First-principles data

Ge₆SiC (space group P3m1, trigonal) by PET-OMAD-S (machine-learned potential) -> mean atomic volume 19.5 Å^3/atom